Calculated properties

Compound & Space group & Case & Method & Remark & Isotropic ²⁹Si hyperfine parameter A_iso [MHz] & ²⁹Si anisotropic HFCC A_aniso (A∥ = A_iso + 2A_aniso) [MHz] \\
\hline
4H-SiC & P63mc & Be on C's site, 4H polytype, charge -1, spin 1/2, on the quasi-cubic site of C, about Cs symmetry, nucleus: Si with 4 C at 1.86 to 1.90 Å, 4.81 Å from the atom with the most spin, mean of 2 alike & HSE & the isotropic part lacks core polarization & -7.57 & -1.01 \\